First-principles data

Cs2ZnHf5N8 [P2/m] / r²SCAN / compression modulus 151 GPa
LiRh6In5 [C2/m] / PBEsol / cell volume per atom 15.7 Å³ per atom